Simulation summary

formula & symmetry & method & result \\
\hline
ilmenite sodium bismuthate(V) & R-3 & an optimally tuned hybrid (PBE-based, with a spin-orbit correction) & calculated excess of the least direct gap over the band gap, by the optimally tuned hybrid 0.08 eV \\
vacancy-ordered double perovskite cesium hexachlorohafnate & - & an optimally tuned hybrid (PBE-based, with a spin-orbit correction) & calculated excess of the least direct gap over the band gap, by the optimally tuned hybrid 0.00 eV \\
perovskite sodium magnesium hydride & - & an optimally tuned hybrid (PBE-based) & calculated excess of the least direct gap over the band gap, by the optimally tuned hybrid 0.00 eV; tuned share of exact exchange at short range 44.9 %; spread of the Wannier function that it's tuned on 1.32 Å² \\
NaLiSi3O7 & Cc & an optimally tuned hybrid (PBE-based) & calculated excess of the least direct gap over the band gap, by the optimally tuned hybrid 0.18 eV; tuned share of exact exchange at short range 39.2 %; spread of the Wannier function that it's tuned on 1.04 Å² \\
ordered Cs0.5Na0.5H & P4/nmm & an optimally tuned hybrid (PBE-based, with a spin-orbit correction) & calculated excess of the least direct gap over the band gap, by the optimally tuned hybrid 0.35 eV \\
F7SiY & P2_1 & an optimally tuned hybrid (PBE-based, with a spin-orbit correction) & calculated excess of the least direct gap over the band gap, by the optimally tuned hybrid 0.00 eV \\
NaAsTe2 & Cc & an optimally tuned hybrid (PBE-based, with a spin-orbit correction) & calculated excess of the least direct gap over the band gap, by the optimally tuned hybrid 0.40 eV \\
CsF5Tl4 & I-4 & an optimally tuned hybrid (PBE-based, with a spin-orbit correction) & calculated excess of the least direct gap over the band gap, by the optimally tuned hybrid 0.15 eV \\
cristobalite-type boron arsenate & I-4 & an optimally tuned hybrid (PBE-based, with a spin-orbit correction) & calculated excess of the least direct gap over the band gap, by the optimally tuned hybrid 0.46 eV \\
FO7Ta3 & Cmm2 & an optimally tuned hybrid (PBE-based, with a spin-orbit correction) & calculated excess of the least direct gap over the band gap, by the optimally tuned hybrid 0.00 eV \\
Cs2I6LiSc & Fm-3m & an optimally tuned hybrid (PBE-based, with a spin-orbit correction) & calculated excess of the least direct gap over the band gap, by the optimally tuned hybrid 0.00 eV \\
potassium metatitanate & Cmcm & an optimally tuned hybrid (PBE-based) & calculated excess of the least direct gap over the band gap, by the optimally tuned hybrid 0.00 eV; tuned share of exact exchange at short range 24.4 %; spread of the Wannier function that it's tuned on 1.15 Å² \\